Calculated properties

DFT-r2SCAN gives neutral Sc on the Se site (site 1 of 3) in Sc5TeSe5 (P-1) (33 atoms per supercell) a density of states within about 0.4 eV of the Fermi level of 0.574 states/eV per atom. DFT-PBEsol gives neutral Ge on the Mo site in MoWGeSi3 (P4mm) (24 atoms per supercell) a density of states within about 0.4 eV of the Fermi level of 0.303 states/eV per atom. HSE06+D3(BJ) gives Mg replacing Ta (13-fold site) in Ta2Se (P4/nmm) (1 of 16 replaced) a density of states within about 0.4 eV of the Fermi level of 0.314 states/eV per atom. DFT-r2SCAN gives neutral Bi on the As site (5-fold site) in BiAg4Ba2As3 (P-4m2) (30 atoms per supercell) a density of states within about 0.4 eV of the Fermi level of 0.276 states/eV per atom. DFT-HSE06 gives Ni replacing Ir (site 3 of 3) in Ir5Ca2B4 (Fmmm) (1 of 15 replaced) a density of states within about 0.4 eV of the Fermi level of 0.200 states/eV per atom. DFT (LDA) predicts that In4Sc2TeS7 (Pm) has a density of states within about 0.4 eV of the Fermi level of 0.430 states/eV per atom. DFT-r2SCAN gives Ni replacing Cu (next to 4 Cu and 8 Rh) in Cu5Rh4 (I4/mmm) (1 of 15 replaced) a density of states within about 0.4 eV of the Fermi level of 1.083 states/eV per atom. r²SCAN-L gives W6Si3CN2 (P2) a density of states within about 0.4 eV of the Fermi level of 0.442 states/eV per atom and an energy of mixing from W2SiN and W2SiC in the Pmm2 structure of -7.290 meV/atom. HSE12s gives Mo replacing Ir in B2 AlIr (dopant: Mo, 6.25%) a density of states within about 0.4 eV of the Fermi level of 0.138 states/eV per atom. GAM predicts that Sc3Te4 (P-1) has a density of states within about 0.4 eV of the Fermi level of 0.491 states/eV per atom. DFT-r2SCAN gives neutral Cr on the Mn site in GaFeMnCr (F-43m) (32 atoms per supercell) (remark: doubtful) a density of states within about 0.4 eV of the Fermi level of 0.923 states/eV per atom, a spin polarisation near the Fermi level of -21.76 %, a net spin moment of the cell of 20.97 μB and a largest spin moment on one atom of 2.891 μB. rVV10 gives Cd replacing Al in Al3Pt2Y (P6/mmm) (1 of 18 replaced) a density of states within about 0.4 eV of the Fermi level of 0.414 states/eV per atom. HSEsol predicts that a neutral vacancy on the Mo sublattice (site 1 of 3) in Mo3Ta3Hf2C8 (P1) (32 atoms per supercell) (remark: doubtful: the cells may differ in a second way, such as a distortion that only some of them made, so their differences needn't come from the stated change) has a density of states within about 0.4 eV of the Fermi level of 0.232 states/eV per atom. HSEsol gives Sn replacing In (14-fold site) in In3MgCa4 (R-3m) (1 of 12 replaced) a density of states within about 0.4 eV of the Fermi level of 0.356 states/eV per atom. DFT-HSE06 predicts that NiFeHfSi2 (I-4m2) has a density of states within about 0.4 eV of the Fermi level of 0.305 states/eV per atom. r²SCAN+SOC gives Zn replacing Al in AlAu (Pnma) (dopant: Zn, 6.25%) a density of states within about 0.4 eV of the Fermi level of 0.227 states/eV per atom. DFT-PBEsol predicts that a neutral Sr self-interstitial in Cr2FeSrO8 (P-3m1) (36 atoms per supercell) has a density of states within about 0.4 eV of the Fermi level of 0.299 states/eV per atom, a spin polarisation near the Fermi level of -92.31 %, a net spin moment of the cell of 10 μB and a largest spin moment on one atom of 3.240 μB. DFT (LDA) predicts that Sn4S3SeTe4 (P3m1) has a density of states within about 0.4 eV of the Fermi level of 0.349 states/eV per atom. OFR2 predicts that Sc2CoSi2 (P4/mbm) has a density of states within about 0.4 eV of the Fermi level of 0.694 states/eV per atom. HISS predicts that Au3Pt (P-6m2) (remark: doubtful) has a density of states within about 0.4 eV of the Fermi level of 0.325 states/eV per atom. DFT-r2SCAN gives PtHfSe2Te2 (P-3m1) a density of states within about 0.4 eV of the Fermi level of 0.165 states/eV per atom. rev-vdW-DF2 predicts that TiZrSe2S2 (P2/m) has a density of states within about 0.4 eV of the Fermi level of 0.212 states/eV per atom and an energy of mixing from ZrTiSe4 and ZrTiS4 in the P2/m structure of -4.632 meV/atom. DFT-PBEsol predicts that Y replacing La in rhombohedral NiLaO3 (1 of 8 replaced) has a density of states within about 0.4 eV of the Fermi level of 0.404 states/eV per atom, a net spin moment of the cell of 0.000 μB and a largest spin moment on one atom of 0.000 μB. DFT-PBEsol predicts that LaSnO (P4/nmm) has a density of states within about 0.4 eV of the Fermi level of 0.267 states/eV per atom. HSEsol predicts that δ′-NbN has a density of states within about 0.4 eV of the Fermi level of 0.144 states/eV per atom. mBEEF predicts that NbHf2Ge2 (P4/mbm) has a density of states within about 0.4 eV of the Fermi level of 0.465 states/eV per atom. DFT-HSE06 gives Pb replacing Sn in SnIn4Ag3 (P3m1) (1 of 4 replaced) (remark: doubtful: the cells may differ in a second way, such as a distortion that only some of them made, so their differences needn't come from the stated change) a density of states within about 0.4 eV of the Fermi level of 0.336 states/eV per atom. DFT-r2SCAN gives Pd replacing Pt (site 1 of 2) in D024 Pt3Ti (1 of 24 replaced) a density of states within about 0.4 eV of the Fermi level of 0.486 states/eV per atom. WC predicts that Zn2Au3Sr (P6/mmm) has a density of states within about 0.4 eV of the Fermi level of 0.400 states/eV per atom. DFT-PBEsol gives neutral Ru on the Ag site in AgRu4MoNb2 (P4/mmm) (32 atoms per supercell) a density of states within about 0.4 eV of the Fermi level of 0.828 states/eV per atom. DFT-PBEsol predicts that Hf substituting for Nb (next to 3 C and 3 N) in Nb2MoCN2 (P3m1) (1 in 8) has a density of states within about 0.4 eV of the Fermi level of 0.266 states/eV per atom. DFT-r2SCAN predicts that TaNbMoP3 (P3m1) has a density of states within about 0.4 eV of the Fermi level of 0.345 states/eV per atom.